Computed values

r2SCAN meta-GGA predicts that polar o-Hf0.5Zr0.5O2 with 6.25% of the cations replaced by Sc and 1.56% of the O sites left vacant as compensation (film orientation (001), biaxial strain +3%, alloy model: one Hf15Zr15Sc2O63 SQS, domain state: single, tensor axes: 1 = long axis, 3 = P direction from the fluorite reference) (remark: not checked against measurements) has a piezoelectric constant e33 of -2.42 C/m², a piezoelectric constant e31 of -4.37 C/m², a piezoelectric constant e32 of -2.37 C/m², a piezoelectric constant e15 of -0.83 C/m² and a piezoelectric constant e24 of 0.22 C/m².
r2SCAN meta-GGA predicts that wurtzite-type Al0.67Sc0.33N with yttrium substituted on 2.08% of the cation sites (σ = 0, monodomain, single SQS configuration, Al31Sc16YN48) (remark: not checked against measurements) has a piezoelectric constant e33 of 2.45 C/m², a piezoelectric constant e31 of -0.70 C/m², a piezoelectric constant e15 of -0.24 C/m² and a piezoelectric constant e31,f of a clamped film of -2.25 C/m².
r2SCAN meta-GGA gives wurtzite AlN with Ca on 16.7% of the cation sites and Zr on 16.7% of the cation sites ((0001) film at -1% biaxial strain, one quasi-random Al32Ca8Zr8N48 cell, single domain) (remark: not checked against measurements) a piezoelectric constant e33 of 1.49 C/m², a piezoelectric constant e31 of -0.82 C/m², a piezoelectric constant e15 of -0.40 C/m² and a piezoelectric constant e31,f of a clamped film of -1.55 C/m².
r2SCAN meta-GGA predicts that polar orthorhombic (Pca21) ZrO2 with Ce on 6.25% of the cation sites (film orientation (001), biaxial strain +1%, alloy model: one Zr30Ce2O64 SQS, domain state: single, tensor axes: 1 = long axis, 3 = P direction from the fluorite reference) (remark: not checked against measurements) has a piezoelectric constant e33 of -1.90 C/m², a piezoelectric constant e31 of -2.59 C/m², a piezoelectric constant e32 of -2.05 C/m², a piezoelectric constant e15 of -0.42 C/m² and a piezoelectric constant e24 of 0.65 C/m².
r2SCAN+rVV10 gives wurtzite AlN with 8.33% Mg and 8.33% Zr on the cation sublattice ((0001) film, ε_xx = ε_yy = +1%, single SQS cell (Al40Mg4Zr4N48), single ferroelectric domain) (remark: not checked against measurements) a piezoelectric constant e33 of 2.16 C/m², a piezoelectric constant e31 of -0.62 C/m², a piezoelectric constant e15 of -0.25 C/m² and a piezoelectric constant e31,f of a clamped film of -1.51 C/m².
GGA-PBEsol gives polar o-ZrO2 with 6.25% of the cations replaced by Be and 3.12% of the O sites left vacant as compensation (zero external stress, one Zr30Be2O62 SQS supercell, one domain, index 1 for the long axis and 3 for the polar axis, pointing along P relative to fluorite) (remark: not checked against measurements) a piezoelectric constant e33 of -0.89 C/m², a piezoelectric constant e31 of -1.08 C/m², a piezoelectric constant e32 of -1.23 C/m², a piezoelectric constant e15 of -0.16 C/m² and a piezoelectric constant e24 of 0.62 C/m².
DFT-LDA predicts that wurtzite AlN with 8.33% In and 8.33% La on the cation sublattice (σ = 0, monodomain, single SQS configuration, Al40In4La4N48) (remark: not checked against measurements) has a piezoelectric constant e33 of 1.60 C/m², a piezoelectric constant e31 of -0.64 C/m², a piezoelectric constant e15 of -0.52 C/m² and a piezoelectric constant e31,f of a clamped film of -1.20 C/m².
r2SCAN+rVV10 gives polar orthorhombic (Pca21) HfO2 with Ti on 6.25% of the cation sites (film orientation (111), biaxial strain +2%, alloy model: one Hf30Ti2O64 SQS, domain state: single, tensor axes: 1 = long axis, 3 = P direction from the fluorite reference) (remark: not checked against measurements) a piezoelectric constant e33 of -1.91 C/m², a piezoelectric constant e31 of -3.57 C/m², a piezoelectric constant e32 of -2.19 C/m², a piezoelectric constant e15 of -0.68 C/m² and a piezoelectric constant e24 of 0.53 C/m².